Compound & Symmetry & Case & Method & Remark & Result \\
\hline
the aqueous cleavage of the Si-Ge bond of SiH2(OH)-GeH3 (a cluster model of SiGe) by F⁻ with NH4⁺ & - & 3 further explicit waters, etchant at 1 mol/L, its parts already together, associative path & r²SCAN-D4/SMD//B3LYP-D4 & this method missed its lab check & free energy of the product complex with respect to the isolated reactants at 25 °C -63.1 kJ/mol \\
gaseous TiCl2(NH3) & - & name: amminedichlorotitanium & binary-encounter-Bethe (BEB) theory on G0W0 levels//ωB97X-D3(BJ) & not checked against measurements & electron-impact ionisation rate coefficient for Maxwellian electrons at kT = 2 eV 6.9e-16 m³/s; electron-impact ionisation rate coefficient for Maxwellian electrons at kT = 3 eV 4.6e-15 m³/s; electron-impact ionisation rate coefficient for Maxwellian electrons at kT = 5 eV 2.6e-14 m³/s; electron-impact ionisation rate coefficient for Maxwellian electrons at kT = 10 eV 1.2e-13 m³/s \\
activated complex through which SiH(CH₃)₃ and GeH₄ exchange ligands in the gas phase to form SiH₂(CH₃)₂ and GeH₃CH₃ & - & singlet reaction channel & ωB97X-D3(BJ) & - & imaginary frequency magnitude 543 cm⁻¹; length of the extra silicon-germanium bond connecting the two reaction partners 2.69 Å; Si-Ge MBO (additional reactant–reactant bond) 0.31; q_Hirshfeld (first reactant fragment) 0.00 e \\
step SiHOCH(CH₃)₂* → CH₃CH(CH₃)O* + SiH* on the (131) surface of C54-TiSi₂ (a < b < c) with Si/Ti termination & - & - & RPBE//rev-vdW-DF2 & not checked against measurements & reaction energy with each species adsorbed separately -0.51 eV \\
amorphous In2O3 & - & O atom (bonded to 3 In; 2.75 Å from the defect) at an O vacancy holding two H (charge +2; as one H on metal and a hydroxyl; the missing O was bonded to 4 In; nearest metals In at 2.1 Å, In at 2.1 Å, In at 2.4 Å, In at 2.6 Å and In at 3.5 Å) & HSE06 on r²SCAN geometries & such values missed their lab check; a learned potential made the glass & ¹⁷O NMR quadrupolar coupling parameter C_Q 5.24 MHz \\
β-gallium(III) oxide & C2/m & Be–Hf complex (Be_{Ga}–Hf_{Ga}), q = +1, S = 1/2, 4-fold and 6-fold coordinated Ga sites with mean O–Ga distances of 1.84 and 2.00 Å, approximate C1 symmetry & DD-PBE0 on HSE06 geometries & - & combined contribution of all beryllium atoms to the net spin magnetisation -0.01 electrons; combined contribution of all gallium atoms to the net spin magnetisation -0.01 electrons; combined contribution of all hafnium atoms to the net spin magnetisation 0.00 electrons; combined contribution of all oxygen atoms to the net spin magnetisation 1.02 electrons \\
gas-phase ligand exchange NbCp(CO)4 + AlH3 → NbH(CO)4 + AlH2Cp & - & - & ωB97M-V//ωB97X-D3(BJ) & - & Eckart tunneling coefficient of the highest-lying transition state at 100 °C 1; Eckart tunneling coefficient of the highest-lying transition state at 200 °C 1; Eckart tunneling coefficient of the highest-lying transition state at 300 °C 1; Eckart tunneling coefficient of the highest-lying transition state at 400 °C 1 \\
hydroxylated α-Al₂O₃(0001) (15.3 bridging OH/nm²) & - & surface O atom (bonded to H and 2 Al, and to Hf of the adsorbate; level with the adsorbate-free surface's top heavy atom) beside the adsorbed product of the step O-H* + O-Hf(OH)3* → (O)2Hf(OH)2* + H2O (earlier: HfCl4 binds at O-H and loses Cl as HCl, then H2O replaces the grafted group's Cl with OH, releasing HCl (three times)), 0.73 nm⁻² coverage & r²SCAN ΔSCF on r²SCAN+rVV10 geometries & its lab check passed, but had no case like this; the product may have lower forms & O 1s binding energy (referenced to the vacuum level of the adsorbate-free surface, calibrated to one measured line) 536.42 eV; O 1s relative binding energy (substrate line set to zero) 2.18 eV; O 1s initial-state shift vs. the substrate line 1.55 eV; screening component of the substrate-referenced oxygen 1s binding-energy shift 0.63 eV \\
reaction CH3* → CH2* + H* on Si-terminated NbSi2(10-12) precovered with 7.8 CH3 per nm² & - & lateral cell area: 1.53 nm² & rev-vdW-DF2 & this method missed its lab check on clean surfaces' barriers; the surface itself rearranges; an adsorbed state may be short-lived; the layer rearranges into a higher form than its reference, and a lower one may exist; may include a further rebuilding of the surface & Ea of the reverse step, with the products adsorbed apart as the reference 0.74 eV \\
orthorhombic (Pca2_1) Hf₀.₅Zr₀.₅O₂(001) ferroelectric capacitor with O-terminated RuO₂(100) electrodes at zero bias & - & 8 cation planes thick, ordered alloy, rutile RuO2 strained to fit the film, abrupt single-domain model, polarization counted from cubic fluorite, with 1 O removed for each outermost cation at its top interface, polarized toward the top interface & PBEsol with a finer k-mesh on r²SCAN+rVV10 geometries & not checked against measurements; an electrode reconstructed; an energy is sensitive to spin; the reference film became distorted at an interface; includes any change in the interface's reconstruction & uncorrected ΔE_red (stoichiometric → reduced interface, vs. O₂ at 0 K) 2.95 eV per O removed \\
α-quartz SiO2(0001) with 9.7 geminal silanols per nm² & - & band of the Si-O stretch of OH bonded to Si (the lower in wavenumber of 2 such; one mode per cell) at the reacting site after the step O-H* + SiMe3(NMe2) → O-SiMe3* + HNMe2, 1.4 nm² cell & rev-vdW-DF2 & not checked against measurements; the product may have lower forms; less sure, as it couples to atoms that were held & IR intensity per cell from the dynamic dipole normal to the surface 7.8 km/mol \\
iridium & Fm3̄m & germanium atoms randomly occupying iridium lattice sites, concentration of 2.9 per 100 host sites & GGA-PBEsol & - & density of states at the Fermi level 0.88 states/(eV atom) \\
S at the O site near the interface of a-HfO₂ on ML WS₂ & - & at a depth of 6.0 Å in amorphous HfO₂ from interface 1, 3-fold coordinated by Hf & r²SCAN+rVV10 & one site in one model; a metastable level in HSE06; the same calculation in HSE06 missed its lab check & (+2/+1) charge transition level above the VBM of monolayer WS₂ 0.75 eV \\
cadmium selenide & F4̄3m & cleavage along the (100) plane, split across an interplanar gap of 1.53 Å, exposing selenium on one face and cadmium on the opposite face & r²SCAN+rVV10 on r²SCAN geometries & not checked against measurements & maximum traction under rigid separation (estimated at the r2SCAN peak-traction opening) 16.6 GPa \\
hydrogen-terminated silicon (111) with one Si-H bond per top-layer atom & - & etch step (*Si)3Si(OCH3) + H2O(g) → (*Si)2Si(OCH3)(OH) + *SiH (H2O breaking the Si-Si back bond), 1.15 nm² slab model & transition-state theory on RPBE//r²SCAN+rVV10 & r2SCAN+rVV10 missed its lab check on barriers & log10 reaction rate (s⁻¹ per free site, from gas, 1 Torr, 25 °C) -32.4; log10 reaction rate (s⁻¹ per free site, from gas, 1 Torr, 250 °C) -17.4; log10 reaction rate (s⁻¹ per free site, from gas, 1 Torr, 600 °C) -9.3 \\
Ta2N & P-31m & Br trapped at a vacancy of N, the lowest of the inequivalent N sites, Br next to 6 Ta and 3 N, including the vacancy's formation, Br taken from Br2 gas, removed N referred to the pure element & RPBE on rescaled r²SCAN geometries & not checked against measurements & solution energy E_sol excluding zero-point energy 8.24 eV; ΔE_sol (with r2SCAN ZPE correction) 8.28 eV \\